Calculated properties

revTPSS gives rhombohedral SnZnAg2Li4 (R3m, #160) (fixed Li4Ag2ZnGe cell) a N(E) within ~0.2 eV of EF of 0.265 states/eV per atom.

PBE gives hexagonal Pd2La (P6/mmm, #191) (under biaxial strain of +1% in the (0001) plane) a cell volume per atom of 22.9 Å³/atom.